Computed values

Calculations on a (10-10)-oriented surface of Ga3RhSn2Y3 (P-62m) (6.2 Å thick) with DFT-r2SCAN yield a surface energy of 0.94 J/m².
Calculations on BiSbSc2Te6 (Pm) with r²SCAN+D3(BJ) yield a lattice constant a of 7.313 Å, a lattice constant b of 4.223 Å, a lattice constant c of 10.52 Å, a density of 6.232 g/cm³, a mean distance to the nearest neighbour of 2.929 Å and a β of the conventional cell of 103.4 °.
With DFT-HSE06, we obtain for a neutral vacant Se site (VSe) (4-fold site) in a sheet of AgBSe2 (32-atom cell, chemical potentials of the pure elements) (remark: doubtful: it includes the strain energy of another functional's geometry) a defect formation energy of 2.12 eV.
Calculations on a (100)-oriented surface of Al2B2Ru3 (Cmmm) (7.6 Å thick) with DFT-PBEsol yield a surface energy of 2.95 J/m².
With WC, we obtain for a (100)-oriented surface of AgAu2CuSn2 (Immm) (7.9 Å thick) (remark: doubtful: it includes the strain energy of another functional's geometry) a surface energy of 1.00 J/m².
With DFT-PBEsol, we obtain for a (001) film of ZrO2 (about 8 Å thick) an electron affinity of 3.31 eV.
Calculations on NbSe4Y (C2/c) with DFT-r2SCAN yield a volume of 24.9 Å³ per atom.
With DFT-r2SCAN, we obtain for a (010)-oriented surface of LaP2Sb (Cm) (7.9 Å thick) (remark: doubtful: the cells may differ in a second way, such as a distortion that only some of them made, so their differences needn't come from the stated change) a surface energy of 0.81 J/m².
Calculations on Ni7Cu3 (C2/m) with DFT-PBEsol yield an energy of formation of 0.04 eV per atom.
With DFT-HSE06, we obtain for a (111)-oriented surface of BaBi3 (Pm-3m) (5.8 Å thick) (remark: doubtful: it includes the strain energy of another functional's geometry) a surface energy of 0.29 J/m².
With DFT-PBEsol, we obtain for BiCaO4Sb (Cm) a bulk modulus of 48 GPa.
With HSEsol, we obtain for a (100)-oriented surface of AlCaZn3 (I4mm) (10.4 Å thick) a calculated band gap of 0.00 eV.
Calculations on Si incorporated on the C sublattice (SiC) in a sheet of CoC4N2H4Cl2 (substituted fraction x = 1/8) with r²SCAN+rVV10 yield a net spin moment of the cell of 4 μB and a largest spin moment on one atom of 2.544 μB.
Calculations on a (110)-oriented surface of ScV2 (I4/mmm) (11.2 Å thick) with DFT-HSE06 yield a calculated band gap of 0.00 eV.
With MACE-MPA-0 (machine-learned potential), we obtain for Co4GeTa7 (Imma) (far configuration) an interaction energy of the pair (negative for attraction) of 0.033 eV.
Calculations on Al4CuIr5 (P4/mmm) with DFT (LDA) (remark: doubtful: it includes the strain energy of another functional's geometry) yield an energy of formation of -0.77 eV per atom.
With DFT-PBEsol, we obtain for the (110) surface of Sc5IrIn4 (P4/mmm) (6.7 Å film) a work function of 3.90 eV.
Calculations on Sb substituting for S in Rb2TaSCl5 (I4mm) (1 in 4) with r²SCAN+D3(BJ)-ATM yield a substitution energy of 4.04 eV.
With DFT-PBEsol, we obtain for Au substituting for Rh (site 1 of 3) in IrRh5Pt4 (P4/mmm) (20% Au) a density of states within about 0.4 eV of the Fermi level of 1.394 states/eV per atom.
Calculations on GeO8Zn6 (Fm-3m) with DFT-PBEsol yield a density of 6.390 g/cm³, a mean distance to the nearest neighbour of 2.029 Å and a mean distance from Zn to its 6 nearest neighbours of 2.134 Å.
With rVV10, we obtain for a 2D sheet of Al2Se3 (P3m1) (layer number N = 1) a mean electron mass of 0.34 electron masses.
With DFT-r2SCAN, we obtain for a neutral vacant Sn site (VSn) (site 2 of 5) in AgAu4Cu2Sn5 (P3m1) (36 atoms per supercell) a density of states within about 0.4 eV of the Fermi level of 0.365 states/eV per atom.
With HISS, we obtain for a (100)-oriented surface of FeNiTi4 (Cmmm) (8.4 Å thick) a density of states within about 0.2 eV of the Fermi level of 0.463 states/eV per atom.
With DFT-PBEsol, we obtain for neutral interstitial Sn (Sn_i) in PdSnTe4 (P2/m) (24-atom cell, chemical potentials of the pure elements) a defect formation energy of 1.27 eV.